DFT results

When an isolated Rh impurity in δ-WN (space group P-6m2, No. 187) is calculated with DFT (r2SCAN) (remark: it replaces W), the solution enthalpy at the solid solubility limit is 0.23 eV and the solute misfit volume is 1.9 Å³ per solute atom.
We ran hybrid DFT (HSE06) on a disordered solid solution of HgS0.629Te0.371 (space group F-43m, No. 216) and found that its computed VBM–CBM gap is 0.1 eV.
When the (100) CuRh2Nb surface (space group P4/mmm, No. 123) (NbRh-terminated, with RhCu beneath) is calculated with DFT (r2SCAN), the WF is 4.7 eV.
We ran r²SCAN+rVV10 on the (001) ZnBa2S3 surface (space group Pnma, No. 62) (Ba-terminated, with S beneath and, on the other side, Zn-terminated, with S beneath) and found that its average surface formation energy is 0.63 J/m2, its energy of filled surface states above the top of the valence band is 0.14 eV and its directionally averaged mean tensile surface stress f is 0.6 N/m.
We ran r²SCAN+rVV10 with HSE06 band edges on a Se-site vacancy in Cd2HgSeS2 (space group Cmc21, No. 36) (in the growth regime where the defect forms most readily) (remark: further charges may be stable) and found that its E_f(q = +2, E_F = E_VBM) is -0.08 eV and its E_f(q = 0, E_F = E_VBM) is 1.35 eV.
When Al incorporated on the Hf sublattice complexed with Si incorporated on the Hf sublattice in ZrHfO4 (space group Pc, No. 7) (chemically ordered alloy) is calculated with PBE0 (remark: the host may rearrange around Al_Hf–Si_Hf(+1); the host may rearrange around Al_Hf–Si_Hf(+2)), the (2+/1+) double donor level above the valence band is 1.04 eV.
When F incorporated on the S sublattice in InSb2S4Cl (space group C2/m, No. 12) (4i, frac. coords. 0.29 0 0.65, growth conditions minimizing the defect's E_form) is calculated with r²SCAN+rVV10 with HSE06 band edges, the E_f(q = +1, E_F = E_VBM) is -0.95 eV and the E_f(q = -1, E_F = E_VBM) is 2.87 eV.
We ran r²SCAN+U on the (100) WFe2Sr3O9 surface (space group C2/m, No. 12) (O-terminated, with O beneath) and found that its average surface stress (f_xx + f_yy)/2 (positive in tension) is 1.0 N/m.
When an Al-site vacancy in Al2ZnO4 spinel is calculated with r²SCAN with HSE06 band edges, the (2−/3−) triple acceptor level above the valence band is 2.97 eV and the (2−/3−) triple acceptor level below the conduction band is 3.01 eV.
We ran r²SCAN with HSE06 band edges on Se on Sb's site in Zr2Pt2GaSb (space group I-42d) and found that its (1+/0) donor level above the valence band is 1.28 eV and its (1+/0) donor level below the conduction band is 0.12 eV.
When the (100) VLiRb2Cl6 surface (space group C2/m, No. 12) (Rb-terminated, with Cl beneath, from the bulk band edges) is calculated with hybrid DFT (HSE06), the electron affinity χ is 3.7 eV.
When a neutral O-site vacancy in güggenite (MgCu2O3) (Wyckoff 4e, x = 0.25, y = 0.1, z = 0.89, oxygen-rich growth conditions) is calculated with DFT (r2SCAN), the unrelaxed defect formation energy is 3.66 eV and the change in total magnetic moment is 0.0 Bohr magnetons.
We ran hybrid DFT (HSE06) on B incorporated on the C sublattice complexed with N incorporated on the C sublattice in 3C-SiC (space group F-43m, No. 216) and found that its total spin moment for q = +1 is 1 Bohr magnetons and its total spin moment for q = 0 is 0 Bohr magnetons.
We ran DFT (r2SCAN) on Ar diffusing interstitially in ZrO2 (monoclinic, neutral charge state) (remark: this method missed its lab check) and found that its E_m in the (1 0 0) plane is 2.34 eV.
We ran hybrid DFT (HSE06) on a vacancy of O next to a vacancy of O in alpha-Al2O3 (space group R-3c) (remark: v_O–v_O(-4) may not be converged; the host may rearrange around v_O–v_O(-4); shallow levels aren't counted) and found that its q_min (most negative stable charge) is -4 e.
We ran r²SCAN+rVV10 with HSE06 band edges on S on N's site in PbC12N4H10Br2 (space group P-1) (site 2i at 0.49 0.56 0.47) (remark: further charges may be stable) and found that its (1+/0) donor level above the valence band is 0.66 eV and its (1+/0) donor level below the conduction band is 1.83 eV.